| formula | symmetry | method | CBM effective mass [m₀] |
|---|---|---|---|
| tetragonal HgCuAgSiSe$_4$ | I$\bar{4}$, #82 | r2SCAN | 0.07 |
| AgTeO3 | P21/m | r2SCAN | 1.60 |
| triclinic C$_{24}$H$_{26}$Cl$_2$CoN$_4$O$_{16}$ | P$\bar{1}$, #2 | r²SCAN+rVV10 | 5.30 |
| Bi3OsO7 | P21 | r2SCAN | 1.10 |
| triclinic barium tetrapolyphosphate (Ba$_3$P$_4$O$_{13}$) | P1, #1 | r2SCAN | 0.52 |
| Ag2LiIBr6 | P1 | r²SCAN+rVV10 | 1.20 |
| CsNaNp2Cl8 | C2/m | r²SCAN+rVV10 | 15.00 |
| rhombohedral TcAg$_2$I$_6$ | R$\bar{3}$, #148 | r²SCAN+rVV10 | 2.00 |